DFT results

Calculations on substitutional S (S_Ti) in the off-centre configuration in titanium disilicide in Fddd, #70 (with a the shortest axis and c the longest) with r2SCAN meta-GGA (remark: only metastable, as the same atoms are lower as a pair) yield a relaxation volume V_rel calculated with a supercell of 192 lattice sites of 9.8 Å³, a d_min(defect–Si) of 2.15 Å and a Q_Bader(S), defect atom of -1.48 e. Calculations on N on O's site next to interstitial H in rhombohedral LaAlO3 in R-3c (in its lowest form at each charge) with HSE06 hybrid DFT (remark: rough, as the host's stress is far from linear; not checked against measurements) yield an Ω_rel at q = 0 of 5.2 Å³, a rate of change of formation energy with (001) in-plane biaxial tensile strain at charge 0 of -96 meV/%, a minimum ∂E_form/∂ε over orientations, uniaxial tension along [100] with lateral relaxation, charge state 0 of -69 meV/% and a rate of change of the formation energy with uniaxial-stress tensile strain along [100], q = 0, highest value over orientations of 39 meV/%. Calculations on the Ge–vacancy complex (Ge_Si–Vac_N) in β-trisilicon tetranitride (in its lowest form at each charge) with DD-r²SCAN (remark: not checked against measurements) yield a charge-state -1 relaxation volume, Fermi level pinned to the valence band edge of 0.7 Å³, a relaxation volume for q = -1, EF at the CBM of -1.6 Å³, a dΔE_f/dε for (001) in-plane biaxial strain (positive in tension), q = -1, εF = 0 at the VBM of 182 meV/%, a dE_f/dε for uniaxial stress ∥ [100] (ε > 0 in tension, q = -1, EF = E_VBM, min. over orientations) of 0 meV/% and a maximum strain derivative of the defect formation energy over orientations, uniaxial tension along [100], charge state -1, Fermi level at the VBM of 110 meV/%. Calculations on Mg on Si's site next to N on O's site in alpha-quartz SiO2 in P3221 (in its lowest form at each charge) with HSE06 hybrid DFT (remark: not checked against measurements) yield a charge-state +2 relaxation volume, Fermi level pinned to the valence band edge of 9.0 Å³ and a relaxation volume for q = +2, EF at the CBM of 42.7 Å³. Calculations on Sc on Hf's site next to Ta on Hf's site in HfO2 in Pca21 (in its lowest form at each charge) with HSE06 hybrid DFT (remark: not checked against measurements) yield a charge-state +1 relaxation volume, Fermi level pinned to the valence band edge of -2.5 Å³ and a relaxation volume for q = +1, EF at the CBM of -1.0 Å³. Calculations on a Pd dopant on a Zn site (Pd_Zn) in wurtzite zinc(II) oxide in P63mc, #186 (in its lowest form at each charge) with DD-r²SCAN (remark: not checked against measurements) yield a charge-state -1 relaxation volume, Fermi level pinned to the valence band edge of 5.9 Å³, a relaxation volume for q = -1, EF at the CBM of 3.4 Å³, a dΔE_f/dε for (001) in-plane biaxial strain (positive in tension), q = -1, εF = 0 at the VBM of -89 meV/%, a dE_f/dε for uniaxial stress ∥ [100] (ε > 0 in tension, q = -1, EF = E_VBM, min. over orientations) of -50 meV/% and a maximum strain derivative of the defect formation energy over orientations, uniaxial tension along [100], charge state -1, Fermi level at the VBM of -12 meV/%. Calculations on the C–Zr complex (C_N–Zr_Al) in wurtzite aluminium nitride (in its lowest form at each charge) with DD-r²SCAN (remark: not checked against measurements) yield a charge-state +1 relaxation volume, Fermi level pinned to the valence band edge of 11.4 Å³, a relaxation volume for q = +1, EF at the CBM of 18.4 Å³, a dΔE_f/dε for (001) in-plane biaxial strain (positive in tension), q = +1, εF = 0 at the VBM of -263 meV/% and a slope of defect formation energy vs. tensile strain, uniaxial stress along [100], charge +1, Fermi level at the valence band edge of -94 meV/%. With DD-r²SCAN, we obtain for the Si–H complex (Si_C–H_i) in 4H-carborundum (in its lowest form at each charge) (remark: not checked against measurements) a charge-state -1 relaxation volume, Fermi level pinned to the valence band edge of 18.3 Å³, a relaxation volume for q = -1, EF at the CBM of 17.9 Å³, a dΔE_f/dε for (001) in-plane biaxial strain (positive in tension), q = -1, εF = 0 at the VBM of -430 meV/%, a dE_f/dε for uniaxial stress ∥ [100] (ε > 0 in tension, q = -1, EF = E_VBM, min. over orientations) of -175 meV/% and a maximum strain derivative of the defect formation energy over orientations, uniaxial tension along [100], charge state -1, Fermi level at the VBM of -170 meV/%. With HSE06 hybrid DFT, we obtain for the C–Si complex (C_O–Si_Al) in sapphire (aluminium oxide) (in its lowest form at each charge) (remark: not checked against measurements) a charge-state +1 relaxation volume, Fermi level pinned to the valence band edge of 2.5 Å³ and a relaxation volume for q = +1, EF at the CBM of 10.7 Å³. Calculations on the In–vacancy complex (In_Ge–Vac_Ge) in germanium-I (in its lowest form at each charge) with DD-r²SCAN (remark: the spin is unsure) yield a charge-state -1 relaxation volume, Fermi level pinned to the valence band edge of -15.7 Å³, a relaxation volume for q = -1, EF at the CBM of -23.4 Å³, a dΔE_f/dε for (001) in-plane biaxial strain (positive in tension), q = -1, εF = 0 at the VBM of 94 meV/%, a dE_f/dε for uniaxial stress ∥ [110] (ε > 0 in tension, q = -1, EF = E_VBM, min. over orientations) of -6 meV/% and a maximum strain derivative of the defect formation energy over orientations, uniaxial tension along [110], charge state -1, Fermi level at the VBM of 99 meV/%. With DD-r²SCAN, we obtain for the Mg–vacancy complex (Mg_Ga–Vac_P) in zinc-blende gallium(III) phosphide (in its lowest form at each charge) (remark: not checked against measurements) an Ω_rel at q = 0 of -6.4 Å³, a minimum dE_f/dε over defect orientations for biaxial tensile strain in the (001) plane, charge state 0 of 36 meV/%, a max. slope of formation energy vs. (001) biaxial tensile strain across orientational variants of the defect, charge 0 of 53 meV/%, a minimum ∂E_form/∂ε over orientations, uniaxial tension along [110] with lateral relaxation, charge state 0 of 4 meV/% and a rate of change of the formation energy with uniaxial-stress tensile strain along [110], q = 0, highest value over orientations of 39 meV/%. With r2SCAN meta-GGA, we obtain for Pt on Si's site next to Sb on Si's site in diamond cubic Si in Fd-3m (in its lowest form at each charge) a charge-state +1 relaxation volume, Fermi level pinned to the valence band edge of 10.5 Å³, a relaxation volume for q = +1, EF at the CBM of 7.7 Å³, a dΔE_f/dε for (001) in-plane biaxial strain (positive in tension), q = +1, εF = 0 at the VBM of -80 meV/%, a dE_f/dε for uniaxial stress ∥ [110] (ε > 0 in tension, q = +1, EF = E_VBM, min. over orientations) of -97 meV/% and a maximum strain derivative of the defect formation energy over orientations, uniaxial tension along [110], charge state +1, Fermi level at the VBM of 22 meV/%. With r2SCAN meta-GGA, we obtain for a Zn dopant on an Al site (Zn_Al) in B3 aluminium arsenide (in its lowest form at each charge) (remark: not checked against measurements) an Ω_rel at q = 0 of -0.2 Å³, a rate of change of formation energy with (001) in-plane biaxial tensile strain at charge 0 of 1 meV/%, a minimum ∂E_form/∂ε over orientations, uniaxial tension along [110] with lateral relaxation, charge state 0 of -22 meV/% and a rate of change of the formation energy with uniaxial-stress tensile strain along [110], q = 0, highest value over orientations of 23 meV/%. Calculations on the O–vacancy complex (O_i–Vac_Hf) in Al3Hf in I4/mmm, #139 (D022 structure) with r2SCAN meta-GGA yield a relaxation volume V_rel calculated with a supercell of 256 lattice sites of -1.0 Å³, a d_min(defect–Al) of 1.82 Å, a d(O–vac) of 1.83 Å and a Q_Bader(O), defect atom of -1.82 e. Calculations on He trapped at a vacancy of Ti in TiSi in Pnma (He next to 7 Si and 6 Ti) with r2SCAN meta-GGA (remark: rough, from a coarse k-mesh) yield a trace of the relaxation volume tensor of 1.9 Å³. With HSE06 hybrid DFT, we obtain for a Fe interstitial defect (Fe_i) in zinc-blende gallium(III) arsenide in F-43m, #216 (in its lowest form at each charge) a charge-state +1 relaxation volume, Fermi level pinned to the valence band edge of 8.9 Å³, a relaxation volume for q = +1, EF at the CBM of 27.7 Å³, a dΔE_f/dε for (001) in-plane biaxial strain (positive in tension), q = +1, εF = 0 at the VBM of -46 meV/%, a dE_f/dε for uniaxial stress ∥ [110] (ε > 0 in tension, q = +1, EF = E_VBM, min. over orientations) of -26 meV/% and a maximum strain derivative of the defect formation energy over orientations, uniaxial tension along [110], charge state +1, Fermi level at the VBM of -19 meV/%.